DFT results

trigonal ordered GaSe0.75S0.25 (space group P3m1) was studied in LDA (remark: doubtful: it includes the strain energy of another functional's geometry), where its E_f equals -0.58 eV atom⁻¹.
monoclinic Fe2P3O10 (space group P2_1/m) was studied in PBE+U, where its E_f equals -2.40 eV atom⁻¹.